At the HSE06 level, Al2ScLaO6 (P-3m1, #164) shows a calculated bandgap energy of 5.02 eV.
At the HSE06 level, AlInCaSe4 (I-4, #82) ((100)-plane biaxial strain: -1%) shows a calculated direct gap E_g,dir of 3.397 eV, a directionally averaged hole effective mass (harmonic mean) of 1.204 m₀, an E_strain of 0.742 meV per atom and a mean in-plane stress σ_∥ (positive = tensile) of -0.377 GPa.
At the r2SCAN level, Sr3GeO (Pnma) shows a directionally averaged hole effective mass (harmonic mean) of 0.194 m₀.
According to r2SCAN+rVV10, TiMo2Se6 (C2/m, #12) has an avg. NN distance at the Ti site (6 neighbors) of 2.528 Å.
According to LDA, Fe2Ir4GaAl (P4/mmm) has a calculated bandgap energy of 0.00 eV.
At the r2SCAN level, Ag3Ba2Se2S2 (I4/mmm, #139) shows a mean atomic volume of 25.2 Å³/atom.
According to WC, inverse Heusler CoMn2Ge (F-43m, #216) ((001)-plane biaxial strain: -2.25%) has a D(E) averaged from about 0.2 eV below to about 0.2 eV above E_F of 0.761 states/eV per atom, an average band velocity magnitude at E_F of 1.272 10⁵ m/s, a spin polarization near the Fermi level of 93.37 % and a maximum atom-resolved spin moment of 2.491 μB.
At the r2SCAN level, Pd8TeS (P-4, #81) shows a unit-cell edge length a of 5.293 Å, a c lattice constant of 5.721 Å, a density of 10.48 g/cm3, a mean nearest-neighbour (NN) spacing of 2.429 Å, a d_min(Pd–first shell) of 2.398 Å and a d_max from Pd to its first coordination shell of 2.568 Å.
According to r2SCAN+D3(BJ), Hg4Se3S (Cm) has a m_e* of 0.34 m₀.
At the r2SCAN+D4 level, C14H12O8S4 (P-1, #2) (uniaxially strained by -1% along [001]) shows a directionally averaged hole effective mass (harmonic mean) of 2.221 m₀.
At the r2SCAN level, La2Mg2Sb2O (I4/mmm, #139) shows a mean atomic volume of 23.5 Å³/atom.
According to PET-OMat-S (machine-learned potential), Cr2Hf5N3 (R-3m, #166) has a lowest optical-branch frequency at the BZ center (negative for an imaginary mode) of 36.01 cm^-1.
At the r2SCAN level, AlZr6Mg (Cmmm, #65) (Cmmm site ordering) shows a mean atomic volume of 21.6 Å³/atom.
According to PET-OMAD-S (machine-learned potential), Zn2Mg5Se3Te4 (R3m, #160) has a mean atomic volume of 28.7 Å³/atom.
According to PBEsol, VNbO4 (Pmn21, #31) has a formation energy of -2.46 eV atom⁻¹.
According to r2SCAN, InGaAl2BP5 (Cm) has a calculated bandgap energy of 0.96 eV.
At the r2SCAN level, Co3Sr2O3S2 (Pbam, #55) (remark: not the ground state; doubtful: it includes the strain energy of another functional's geometry) shows a formation energy of -1.61 eV atom⁻¹.
At the PBEsol level, AuPd2Sr4 (R-3m, #166) (R-3m chemical order, 50% hetero-pairs) shows a calculated bandgap energy of 0.00 eV.
At the OFR2 level, Al8Fe4La (I4/mmm, #139) (spin-paired calculation) shows a D(E) averaged from about 0.4 eV below to about 0.4 eV above E_F of 0.980 states/eV per atom.
According to SevenNet-l3i5 (machine-learned potential), CoPtFe3Mn3 (P4mm, #99) ((001)-plane biaxial strain: +1.5%) has an E_strain of 2.854 meV per atom and a mean in-plane stress σ_∥ (positive = tensile) of 2.363 GPa.
According to MS2, ε-TaN (P-62m, #189) has a calculated bandgap energy of 0.00 eV. In the lab, TaN (P-62m) shows a band gap of 0 eV (ε, hexagonal, a metal, no gap).
According to HSE06, SnPt6Ta (P4/mmm, #123) ((001)-plane biaxial strain: -3%) has a D(E) averaged from about 0.2 eV below to about 0.2 eV above E_F of 0.425 states/eV per atom.
According to HSE06, Cd2SbPO6 (Cmcm, #63) (remark: doubtful: it includes the strain energy of another functional's geometry) has a formation energy of -1.73 eV atom⁻¹.
According to MGGAC, Ga4In3AlAs6Sb2 (Pm, #6) has a m_e* of 0.10 m₀.
At the LDA level, CuCo3W2 (R-3m, #166) shows a D(E) averaged from about 0.2 eV below to about 0.2 eV above E_F of 1.558 states/eV per atom, a spin polarization near the Fermi level of -20.03 % and a maximum atom-resolved spin moment of 0.543 μB.
At the PBEsol level, NbHfO4 (C2/m, #12) shows a mean atomic volume of 13.7 Å³/atom.
At the TPSS level, HfAu3NaTe4 (P-43m, #215) shows a calculated bandgap energy of 0.66 eV.
At the HSE06 level, GaInRb2As2O (Cm, #8) (at a pressure of 4 GPa) shows a unit-cell edge length a of 12.39 Å, a lattice parameter b of 4.080 Å, a c lattice constant of 7.686 Å, a density of 5.215 g/cm3, a mean nearest-neighbour (NN) spacing of 2.402 Å and a d_min(Rb–first shell) of 2.972 Å.
According to PBEsol, SiTe2 (I4/mcm) has a density of 6.287 g/cm3, a mean nearest-neighbour (NN) spacing of 2.948 Å, a unit-cell edge length a of 6.480 Å, a c lattice constant of 7.129 Å and an avg. NN distance at the Si site (8 neighbors) of 3.020 Å. As measured, SiTe2 (phase not stated) has a density of 4.39 g/cm³.
According to rSCAN, PdNb5 (Cmmm, #65) (remark: doubtful: it includes the strain energy of another functional's geometry) has a formation energy of -0.11 eV atom⁻¹.
At the OFR2 level, Pb3Ge2Sn (I-4m2) shows a D(E) averaged from about 0.2 eV below to about 0.2 eV above E_F of 0.233 states/eV per atom.
At the r2SCAN level, Pb2H3Cl (P-3m1) (on the lattice of Pb2H3Br) shows a mean nearest-neighbour (NN) spacing of 2.420 Å and an avg. NN distance at the Cl site (14 neighbors) of 3.499 Å.